pristine monoclinic HfO2(-111), one impact of a neutral 35 eV Ar atom, incident along the normal, aimed at a point 0.1 Å from the highest atom, which is O, on a line that passes 0.10 Å from O at the top and 1.82 Å from Hf 0.9 Å below the top, slab at 0 K by r2SCAN molecular dynamics (remark: not checked against measurements; one trajectory, not a mean) => kinetic energy of the reflected Ar 0.66 eV, share of its energy that the reflected Ar keeps 1.9 %, exit angle of the reflected Ar (from the normal) 14 degrees, scattering angle of the reflected Ar (from its incident direction) 166 degrees
graphite(0001), one impact of a neutral 36 eV Ar atom, incident along the normal, on a line that passes 0.70 Å from C at the top and 0.72 Å from C at the top, slab at 0 K by r2SCAN molecular dynamics (remark: not checked against measurements; one trajectory, not a mean) => kinetic energy of the reflected Ar 3.97 eV, share of its energy that the reflected Ar keeps 11.0 %, exit angle of the reflected Ar (from the normal) 2 degrees, scattering angle of the reflected Ar (from its incident direction) 178 degrees